Computed values

- NiO$_6$TiTl$_2$ [P2$_1$/c], double counting: following, bands: r2scan, kelvin: 600, wavelength: 633: r²SCAN+DMFT at 600 K with no U on the anions, paramagnetic, at long wavelengths long-wave refractive index by DMFT 2.93
- LaGaSnO5 [Pbam], (100) surface: r2SCAN ionization potential 6.15 eV
- PdPt$_4$S$_5$ [Cccm], (151) slab: r2SCAN ionization potential 5.66 eV
- Hg$_3$LaPd$_2$ [P6/mmm]: r2SCAN energy of formation -0.44 eV per atom
- Cr$_2$LiTe$_4$ [C2/m]: r2SCAN shear modulus 16 GPa, Young's modulus 41 GPa
- TlFeOF2 [P4/mmm, No. 123], carriers: holes: HSE06 with spin-orbit coupling where it matters, averaged at 300 K, over all directions (remark: without spin-orbit coupling) mean hole mass in HSE06 1.18 mₑ
- CoO$_4$PbSi [P2$_1$]: r²SCAN+U calculated band gap 3.19 eV
- Al$_2$GeTe [I-42d]: HSE06 with spin-orbit coupling linear coefficient of the conduction edge's spin splitting in HSE06 0.01 eV Å, share of Rashba's pattern in the conduction edge's spins in HSE06 0.00 %, valley splitting of the valence edge in HSE06 0.000 meV, excess of the least direct gap over the band gap with spin-orbit coupling in HSE06 0.00 eV